First-principles data

At the PBEsol+DMFT level, rhombohedral HfTiMoS6 (hafnium titanium molybdenum sulfide) in #146 shows a largest local d moment surviving at long times in the paramagnet of 1.213 μB and a largest instantaneous d-shell magnetic moment of 2.078 μB.
According to PBEsol+DMFT, cubic intermetallic ScRuCuSn in #216 (same cell size and shape as ScCoCuSn) has a largest local d moment surviving at long times in the paramagnet of 0.105 μB, a largest instantaneous d-shell magnetic moment of 1.421 μB and a mass enhancement m*/m of 1.103.